Calculated properties

In2Ga2AlSb5 in #20
functional: r2SCAN meta-GGA
CBM effective mass: 0.03 m_0

hcp Nb in P63/mmc
functional: DFT-LDA
density of states within about 0.2 eV of the Fermi energy: 1.317 states/eV per atom
average vF: 5.018 10⁵ m/s

orthorhombic CaHfO3, +1% equibiaxial strain in (100)
functional: PET-OMat-S (machine-learned potential)
volume: 13.1 Å³/atom

TaNbN2 in Imm2
functional: PET-OMAD-S (machine-learned potential)
formation energy per atom: -1.36 eV/atom

MgZn2SeTe2 in Imm2, -1.6% biaxial strain in the (001) plane
functional: PET-OMat-S+D3(BJ) (machine-learned potential)
strain-induced change in total energy: 2.491 meV/atom
average in-plane stress (tensile positive): -0.918 GPa

La2ScAlO6 in #87
functional: DFT (PBE)
theoretical minimum vertical band gap: 3.537 eV

Sn2HfGeSi2N8 in #8, under uniaxial strain of +0.8% in the [001] direction
functional: DFT (PBEsol)
volume: 11.1 Å³/atom

TmGdFe8B2 in #191
functional: PBE+U
volume: 13.0 Å³/atom

NbTaMo2 in #225
functional: DFT (PBEsol)
volume: 16.3 Å³/atom

ScVI6 in #162
functional: PBE+D3(BJ)
ρ_calc: 4.999 g/cm^3
nearest-neighbor distance averaged over all atoms: 2.775 Å
lattice parameter along the a axis: 7.023 Å
length of lattice vector c: 6.668 Å
average I-site bond length (2 nearest neighbors): 2.810 Å

LiPd2Sb in Fm-3m
functional: DFT (PBEsol)
volume: 15.5 Å³/atom

Hg4Zn4S5Se3 in #8
functional: DFT (PBEsol)
volume: 23.4 Å³/atom

Ga7P5As2 in #160, -1.5% equibiaxial strain in (10-10)
functional: GFN1-xTB (tight binding)
volume: 22.5 Å³/atom

BaCaW2O8 in #82, -1.5% equibiaxial strain in (001)
functional: PET-OMAD-S (machine-learned potential)
volume: 14.5 Å³/atom

Fe2PtNi5 in #47, (100) plane strained biaxially by -3.6%, remaining dimensions unchanged
functional: DFT (PBEsol)
net magnetic moment μ: 1.15 μB/atom

LuYO3 in #156
functional: MACE-MPA-0 (machine-learned potential)
remark: without LO-TO splitting
ω_max(Γ): 493 cm⁻¹